Calculated properties

Calculations on WHfMo2S5Se3 (Pm) with DFT-LDA (remark: doubtful: it includes the strain energy of another functional's geometry) yield a formation energy per atom of -1.0 eV/atom.

With GGA-PBE, we obtain for HfN4Ti2Zr (C2/m) a formation energy per atom of -1.8 eV/atom.